DFT results

Formula  Space group  Case  Functional  Electron work function [eV]
Sr3FeRhO7(101) surface  I4mm  outermost layer a half-occupied layer of Sr, subsurface O, Sr and O  r2SCAN  3.27
Y2Pd(100) surface  Pnma  outermost layer Y, subsurface Pd  r2SCAN  2.77
Ag2HgGeTe4  I-4  (110) surface, ending in AgGeTe2 over Te  r2SCAN+rVV10  4.92
Sr2RhPdGa4(001) surface  Amm2  outermost layer Sr, subsurface 2 Ga and Pd  r2SCAN  2.11